Calculated properties

| compound | system | method | remark | result |
|---|---|---|---|---|
| amorphous indium-gallium oxide (1:2 In:Ga) | O atom (bonded to 1 In and 2 Ga; to 3 Ga without the defect; 2.80 Å from the defect) at interstitial H (charge -1; as H on metal; nearest metals Ga at 1.5 Å, Ga at 2.2 Å, Ga at 2.8 Å, Ga at 3.1 Å and Ga at 3.7 Å) | LAK on r2SCAN geometries | such values missed their lab check; a learned potential made the glass; usually not the lowest form at this charge; includes a lasting rearrangement of the glass; the sign means little, as η is near 1 | C_Q (e²qQ/h) of ¹⁷O -4.31 MHz |
| amorphous mixed oxide of indium, gallium and zinc in the atomic proportions 1:1:2 | O atom (bonded to 3 In and 1 Ga; 3.52 Å from the defect) at an O vacancy (charge +2; the missing O was bonded to 3 In and 1 Zn; nearest metals In at 2.1 Å, In at 2.2 Å, Zn at 2.4 Å, In at 2.8 Å and Zn at 3.5 Å) | LAK on r2SCAN geometries | such values missed their lab check; a learned potential made the glass; includes a lasting rearrangement of the glass | C_Q (e²qQ/h) of ¹⁷O 1.56 MHz |
| amorphous indium-zinc oxide (1:3 In:Zn) | O atom (bonded to 2 In and 2 Zn at 2.01 to 2.32 Å), melt-quench model no. 1, without defects | r2SCAN | such values missed their lab check; a learned potential made the glass | C_Q (e²qQ/h) of ¹⁷O 3.31 MHz; asymmetry parameter of the nuclear quadrupole interaction 0.33 |
| amorphous indium-gallium oxide (3:1 In:Ga) | O atom (bonded to 3 In; 2.73 Å from the defect) at an O vacancy holding two H (charge +2; as one H on metal and a hydroxyl; the missing O was bonded to 3 In; nearest metals In at 1.8 Å, In at 2.2 Å, In at 2.3 Å, In at 3.7 Å and In at 3.7 Å) | r2SCAN | such values missed their lab check; a learned potential made the glass | C_Q (e²qQ/h) of ¹⁷O 6.16 MHz; asymmetry parameter of the nuclear quadrupole interaction 0.11 |
| amorphous InGaZnO<sub>4</sub> generated with a cooling rate of 270 K/ps | O atom (bonded to 3 In and 1 Ga; 2.62 Å from the defect) at an O vacancy holding one H (charge +1; as H on metal; the missing O was bonded to 2 In and 2 Zn; nearest metals In at 1.9 Å, In at 2.4 Å, Zn at 2.8 Å, Zn at 2.8 Å and Zn at 3.0 Å) | LAK on r2SCAN geometries | such values missed their lab check; a learned potential made the glass; the sign means little, as η is near 1 | C_Q (e²qQ/h) of ¹⁷O -2.46 MHz |
| amorphous mixed oxide of indium, gallium and zinc in the atomic proportions 3:1:2 | O atom (bonded to 3 In and 1 Zn; 2.72 Å from the defect) at an O vacancy (charge +2; the missing O was bonded to 1 In and 3 Zn; nearest metals Zn at 2.2 Å, In at 2.3 Å, Zn at 2.5 Å, Zn at 2.5 Å and Zn at 3.4 Å) | LAK on r2SCAN geometries | such values missed their lab check; a learned potential made the glass | C_Q (e²qQ/h) of ¹⁷O -4.09 MHz |
| amorphous indium-zinc oxide (5:1 In:Zn) | O atom (of a hydroxyl; neighbours Zn at 2.06 Å (which has 4 O), In at 2.23 Å (6 O), In at 2.28 Å (5 O); H at 0.982 Å; 0.98 Å from the defect) at interstitial H (charge +1; as a hydroxyl; nearest metals In at 2.4 Å, Zn at 2.5 Å, In at 2.6 Å, Zn at 2.9 Å and In at 3.2 Å) | HSE06 on r2SCAN geometries | such values missed their lab check; a learned potential made the glass | C_Q (e²qQ/h) of ¹⁷O -4.88 MHz; asymmetry parameter of the nuclear quadrupole interaction 0.87 |
| amorphous mixed oxide of indium, gallium and zinc in the atomic proportions 4:2:3 | O atom (bonded to 2 In and 2 Zn at 2.09 to 2.14 Å), melt-quench model no. 2, without defects | LAK on r2SCAN geometries | such values missed their lab check; a learned potential made the glass | C_Q (e²qQ/h) of ¹⁷O 2.10 MHz |
| amorphous form of Ga<sub>2</sub>O<sub>3</sub> | O atom (bonded to 3 Ga; 2.74 Å from the defect) at interstitial H (charge +1; as a hydroxyl; nearest metals Ga at 2.4 Å, Ga at 2.6 Å, Ga at 2.6 Å, Ga at 3.1 Å and Ga at 3.4 Å) | r2SCAN | such values missed their lab check; a learned potential made the glass; includes a lasting rearrangement of the glass | C_Q (e²qQ/h) of ¹⁷O 4.84 MHz; asymmetry parameter of the nuclear quadrupole interaction 0.82 |
| amorphous mixed oxide of indium, gallium and zinc in the atomic proportions 2:1:1 | O atom (bonded to 3 In and 1 Ga at 2.07 to 2.21 Å), melt-quench model no. 4, without defects | r2SCAN with semicore states | such values missed their lab check; a learned potential made the glass | C_Q (e²qQ/h) of ¹⁷O 2.86 MHz |
| amorphous mixed oxide of indium, gallium and zinc in the atomic proportions 3:2:1 | O atom (bonded to 3 In and 1 Zn; 2.99 Å from the defect) at interstitial H (charge -1; as a hydroxyl; nearest metals Ga at 2.3 Å, Zn at 2.5 Å, Ga at 2.6 Å, In at 2.8 Å and In at 2.8 Å) | r2SCAN | such values missed their lab check; a learned potential made the glass; metals trap two of the electrons, and in HSE06 such forms are almost never as stable as charge +1; includes a lasting rearrangement of the glass | C_Q (e²qQ/h) of ¹⁷O -2.89 MHz; asymmetry parameter of the nuclear quadrupole interaction 0.24 |
| amorphous indium-zinc oxide (1:1 In:Zn) | O atom (bonded to 3 In and 1 Zn; 2.63 Å from the defect) at an O vacancy holding one H (charge +1; as H on metal; the missing O was bonded to 4 In; nearest metals In at 2.1 Å, In at 2.2 Å, In at 2.2 Å, In at 2.4 Å and Zn at 3.5 Å) | r2SCAN | such values missed their lab check; a learned potential made the glass; the sign means little, as η is near 1 | C_Q (e²qQ/h) of ¹⁷O 2.66 MHz; asymmetry parameter of the nuclear quadrupole interaction 0.96 |